Computed values

We ran r²SCAN+rVV10 on a slab model of the monoclinic ZrO2 (-111) surface (P21/c, free-standing, 5 cation layers) (with 5 adsorbed H2O per face in a 44 Å² surface unit cell) (remark: not checked against measurements; some molecules are loosely bound and turn easily; sensitive to the arrangement of H; the k-mesh can miss a band edge) and found that its electron affinity (from the bulk band edge, mean of both faces) is 1.61 eV. We ran one-shot HSE06 on r²SCAN+rVV10 orbitals and geometries on a cubic-derived (Fm-3m) HfO2 (111) film with 4 layers of metal ions and vacuum on both sides (bare slab, symmetry preserved) (remark: not checked against measurements; keeps its phase only while its symmetry is held; the k-mesh can miss a band edge) and found that its electron affinity (from the bulk band edge, mean of both faces) is 2.41 eV. We ran one-shot HSE06 on r²SCAN+rVV10 orbitals and geometries on a slab model of the monoclinic Hf0.5Zr0.5O2 (-111) surface (P21/c, free-standing, 5 cation layers) (Hf planes alternating with Zr planes, HCl coverage: 1 per 44 Å² cell on each face) (remark: not checked against measurements; sensitive to the arrangement of H; the k-mesh can miss a band edge) and found that its electron affinity (from the bulk band edge, mean of both faces) is 2.65 eV. We ran one-shot HSE06 on r²SCAN+rVV10 orbitals and geometries on a free-standing (001) nanosheet of β-Ga2O3 (C2/m) containing 6 layers of cations (indices defined for lattice constants 12.2, 3.0, 5.8 Å, nothing adsorbed) (remark: not checked against measurements; the k-mesh can miss a band edge) and found that its electron affinity (from the bulk band edge, mean of both faces) is 6.41 eV.